First-principles data

Formula & Symmetry & Method & Result \\
\hline
monoclinic CdP$_2$ (cadmium diphosphide) & P2$_1$/c, no. 14 & r2SCAN & electron DOS mass m$_{de}$ 0.30 m_0; N$_c$ at 300 K 4.2e+18 cm⁻³; energy separation to the next conduction band 0.47 eV; effective hole mass 0.44 m_0; m*$_{DOS}$,h 1.2 m_0; effective density of states in the valence band at 300 K 3.4e+19 cm⁻³ \\
Na5AgAs2 & P63/mmc & r²SCAN+rVV10 & electron DOS mass m$_{de}$ 0.22 m_0; N$_c$ at 300 K 2.6e+18 cm⁻³; energy separation to the next conduction band 0.35 eV; effective hole mass 1.6 m_0; m*$_{DOS}$,h 2.8 m_0; effective density of states in the valence band at 300 K 1.2e+20 cm⁻³ \\
monoclinic Na$_2$PbPuS$_4$ & P2/m, no. 10 & r2SCAN & electron DOS mass m$_{de}$ 4.9 m_0; N$_c$ at 300 K 2.7e+20 cm⁻³; energy distance to the next-lowest conduction band with the same spin orientation 0.03 eV; effective hole mass 1.1 m_0; m*$_{DOS}$,h 2.0 m_0; effective density of states in the valence band at 300 K 6.9e+19 cm⁻³ \\
C12H16Cu2N8 & Fdd2 & r²SCAN+rVV10 & electron DOS mass m$_{de}$ 8.3 m_0; N$_c$ at 300 K 6e+20 cm⁻³; energy separation to the next conduction band 0.00 eV; effective hole mass 6.4 m_0; m*$_{DOS}$,h 16 m_0; effective density of states in the valence band at 300 K 1.6e+21 cm⁻³ \\